Computed values

clean Ir(111), ordered monolayer of the alkyne C10H18 (R-C≡CH → RCC* + ½ H2, R = octyl), coverage 5.24 molecules nm⁻², 1 per surface cell / rev-vdW-DF2 (remark: this kind of calculation missed its lab check; such tilts were far too large) / tail-group tilt (from surface normal) 5 deg
clean Al(111), ordered monolayer of the phosphonic acid C10H6F17O3P (R-PO(OH)2 → RPO3* + H2, R = 1H,1H,2H,2H-perfluorodecyl), coverage 2.9 molecules nm⁻², 1 per surface cell / rev-vdW-DF2 (remark: this kind of calculation missed its lab check; such tilts were far too large) / tail-group tilt (from surface normal) 48 deg
clean monoclinic ZrO2(-111), ordered monolayer of C6H6O (R-OH → RO* + H*, R = phenyl, H* on a surface anion), coverage 2.25 molecules nm⁻², 1 per surface cell / rev-vdW-DF2 (remark: this kind of calculation missed its lab check; such tilts were far too large) / tail-group tilt (from surface normal) 62 deg
clean Rh(111), ordered monolayer of the phosphonic acid C11H26NO3P (R-PO(OH)2 → RPO3H* + ½ H2, R = 11-aminoundecyl), coverage 3.22 molecules nm⁻², 1 per surface cell / rev-vdW-DF2 (remark: this kind of calculation missed its lab check; such tilts were far too large) / tail-group tilt (from surface normal) 53 deg
clean Ni(111), ordered monolayer of the phosphonic acid C8H19O3P (R-PO(OH)2 → RPO3* + H2, R = octyl), coverage 4.81 molecules nm⁻², 1 per surface cell / rev-vdW-DF2 (remark: this kind of calculation missed its lab check; such tilts were far too large) / tail-group tilt (from surface normal) 37 deg
bare tetragonal SrTiO3(001), SrO-ended, ordered monolayer of the carboxylic acid C7H6O2 (R-COOH → RCOO* + H*, R = phenyl, H* on a surface anion), coverage 3.3 molecules nm⁻², 1 per surface cell / rev-vdW-DF2 (remark: this kind of calculation missed its lab check; such tilts were far too large) / tail-group tilt (from surface normal) 48 deg
unpassivated θ-TaN(0001), Ta-terminated, ordered monolayer of the amine C8H19N (R-NH2 → RNH2*, R = octyl), coverage 4.48 molecules nm⁻², 1 per surface cell / rev-vdW-DF2 (remark: this kind of calculation missed its lab check; such tilts were far too large) / tail-group tilt (from surface normal) 35 deg
clean Ru(0001), ordered monolayer of the sulfonic acid C10H5F17O3S (R-SO3H → RSO3* + ½ H2, R = 1H,1H,2H,2H-perfluorodecyl), coverage 2.65 molecules nm⁻², 1 per surface cell / rev-vdW-DF2 (remark: this kind of calculation missed its lab check; such tilts were far too large) / tail-group tilt (from surface normal) 48 deg
clean Ag(111), ordered monolayer of the phosphonic acid C18H39O3P (R-PO(OH)2 → RPO3* + H2, R = octadecyl), coverage 3.47 molecules nm⁻², 1 per surface cell / rev-vdW-DF2 (remark: this kind of calculation missed its lab check; such tilts were far too large) / tail-group tilt (from surface normal) 50 deg
clean Au(111), ordered monolayer of the thiol C6H5F9S (R-SH → RS* + ½ H2, R = 1H,1H,2H,2H-perfluorohexyl), coverage 2.75 molecules nm⁻², 1 per surface cell / rev-vdW-DF2 (remark: this kind of calculation missed its lab check; without the metal adatoms that real thiolates bind; such tilts were far too large; without the herringbone reconstruction) / tail-group tilt (from surface normal) 55 deg
clean W(110), ordered monolayer of the alcohol C10H5F17O (R-OH → RO* + ½ H2, R = 1H,1H,2H,2H-perfluorodecyl), coverage 2.36 molecules nm⁻², 1 per surface cell / rev-vdW-DF2 (remark: this kind of calculation missed its lab check; such tilts were far too large) / tail-group tilt (from surface normal) 56 deg
bare WC(0001), ending in W, ordered monolayer of the amine C4H11N (R-NH2 → RNH2*, R = butyl), coverage 4.55 molecules nm⁻², 1 per surface cell / rev-vdW-DF2 (remark: this kind of calculation missed its lab check; such tilts were far too large) / tail-group tilt (from surface normal) 23 deg
clean Cu(100), ordered monolayer of the carboxylic acid C7H5F9O2 (R-COOH → RCOO* + ½ H2, R = 1H,1H,2H,2H-perfluorohexyl), coverage 2.63 molecules nm⁻², 1 per surface cell / rev-vdW-DF2 (remark: this kind of calculation missed its lab check; such tilts were far too large) / tail-group tilt (from surface normal) 56 deg